Simulation summary

1. NbPt₆Sn intermetallic (P4/mmm): r²SCAN resistivity ρ at 300 K 68.2 μΩ-cm
2. Br₂ILa (Cmc2₁), +2% [100] uniaxial strain: optB88-vdW lowest ω_opt(Γ) (< 0 if imaginary) 48.54 cm-1
3. Li2NaZnF6 (Fm-3m): r2SCAN+SOC cell volume per atom 12.9 Å^3/atom
4. CoCu₂In intermetallic (P4/mmm): HSEsol (remark: doubtful: the run may have ended in a false, metastable or unconverged electronic or spin state) density of states N(E) averaged over approximately E_F ± 0.2 eV 0.235 states/eV per atom, Fermi-surface average of v_F 6.113 10⁵ m/s
5. BHg₂LiSe₄ (I4̄), -1.5% equibiaxial strain in (001): HSE06 computed bandgap energy 1.72 eV
6. ScRhAu₂ intermetallic (P4/mmm), -1.5% [110] uniaxial strain: r²SCAN a-axis length 3.943 angstrom, c 4.240 angstrom, ρ_calc 13.65 g/cm3, average distance from each atom to its closest neighbor 2.756 angstrom, minimum first-shell coordination distance d_min of Au 2.756 angstrom, d_max from Au to its first coordination shell 2.895 angstrom
7. GeSiC2 (P-6m2), +1% uniaxial strain along [11-20]: r2SCAN+D3(BJ) cell volume per atom 15.1 Å^3/atom
8. Hg₄Se₅TeZn₂ (Cm): r²SCAN average distance from Zn to its 4 nearest neighbors 2.504 angstrom
9. Rb2MgZnF6 (Fm-3m): GGA-PBEsol lowest ω_opt(Γ) (< 0 if imaginary) 106.5 cm-1, direction-averaged optical dielectric constant 2.354, average κ_L at room temperature 3.303 W/m·K, average κ_L at room temperature (isotopically pure) 3.323 W/m·K, mean long-wavelength refractive index 1.534, n_e − n_o 0.000
10. SnO (tin oxide) (Pmn2₁), [100], [001] shear strain component = +3.6%: rVV10 computed minimum direct band gap 2.034 eV [observed: unstrained SnO (P4/nmm): smallest direct gap = 2.5 eV]
11. NaLi₃Se₂ (sodium lithium selenide) (P4̄m2): PET-MAD-S 1.6+D3(BJ) (machine-learned potential) VRH shear modulus G 20.17 GPa, polycrystalline Young's modulus (Hill) 50.48 GPa, C11 64.15 GPa, C12 18.88 GPa, C13 18.76 GPa, C33 63.65 GPa
12. W2O3 (R-3c): HSE06 cell volume per atom 10.4 Å^3/atom
13. Au₂CsK₂P₂Rb (Pm), +1% equibiaxial strain in (001): PET-MAD-S 1.6 (machine-learned potential) lowest ω_opt(Γ) (< 0 if imaginary) 39.62 cm-1
14. dhcp Pd (P63/mmc), +1.6% uniaxial strain along [11-20], other dimensions held: MEAM (force field) E(ε) − E(0) 3.010 meV per atom, uniaxial stress (tension positive) 3.958 GPa
15. Cl₂INZn₃ (Pm): r²SCAN (remark: without LO-TO splitting) top zone-centre optical mode 597 cm-1
16. PbHg₂ZnS₄ (lead mercury zinc sulfide) (I4̄2m): GGA-PBEsol C13 50.34 GPa, C33 55.60 GPa, C44 11.83 GPa, isotropic Poisson ratio (VRH) 0.432, longitudinal sound velocity v_l (polycrystalline) 3.187 km/s, transverse elastic wave velocity in the polycrystal 1.102 km/s
17. CaZnP (calcium zinc phosphide) (C2/m): GGA-PBEsol Debye temperature from elastic wave velocities 357.6 K
18. HgPbF₆ (mercury lead fluoride) (R3̄): r²SCAN lowest ω_opt(Γ) (< 0 if imaginary) 63.93 cm-1
19. BiBrCa₄STe (I4̄m2): revM06 computed bandgap energy 3.33 eV
20. FrRb3TeSe (I212121): PET-MAD-S 1.6 (machine-learned potential) enthalpy of mixing ΔH_mix from the P4̄m2 end members FrRb₃Te₂ and FrRb₃Se₂ 5.621 meV per atom
21. Mg₅ZnO₆ (magnesium zinc oxide) (P4/mmm), at 1.5 GPa: HSE06+BSE refractive index at 589 nm including excitonic effects 1.904
22. La₂YTi intermetallic (Pmmm), in the La₂YSc lattice: AM05 (remark: doubtful: it relaxed to a cell whose proportions differ from the given one's by over 8%) density of states N(E) averaged over approximately E_F ± 0.2 eV 1.490 states/eV per atom, Fermi-surface average of v_F 2.458 10⁵ m/s
23. As₄Se₃ (R3̄m): rVV10 C44 25.64 GPa, isotropic Poisson ratio (VRH) 0.259
24. CLaSi₂W₂ (P4/mmm): LDA cell volume per atom 15.8 Å^3/atom